Simulation summary

DFT (r2SCAN) gives La5 Sn1 Zn2 (I4/mcm) a formation energy of -0.44 eV/atom.

hybrid DFT (HSE06) gives O8 P2 Sr1 Zr1 (P-3m1) a formation energy of -3.01 eV/atom.

DFT (r2SCAN) gives LiAgIn2Sn2Se8 (Imm2) a formation energy of -0.62 eV/atom.

DFT (PBE) predicts that Ca2 Ge1 Mn1 Si2 (Fddd) has a formation energy of -0.33 eV/atom.

DFT (r2SCAN) predicts that Hg8 Se1 Te7 (Pmm2) has a formation energy of -0.20 eV/atom.

r2SCAN+D3(BJ) predicts that Nb3 Se8 W1 (P-6m2) has a formation energy of -0.88 eV/atom.

WC predicts that Cr1 Mn1 Pt6 (P4/mmm) (remark: doubtful: it includes the strain energy of another functional's geometry) has a formation energy of -0.30 eV/atom.

MACE-MPA-0 (machine-learned potential) predicts that In4 V1 (Im-3m) has a formation energy of 0.11 eV/atom.

DFT (PBEsol) gives Cr1 Ni1 (P4/mmm) a formation energy of 0.03 eV/atom.

DFT (r2SCAN) predicts that Ag1 Co4 Ni1 (P-6m2) has a formation energy of 0.17 eV/atom.

DFT (PBEsol) gives Pd1 Si1 Zr1 (P-62m) a formation energy of -1.04 eV/atom.

vdW-DF-cx gives Ag4 Al1 Mg5 (P4/mmm) (remark: doubtful: it includes the strain energy of another functional's geometry) a formation energy of -0.18 eV/atom.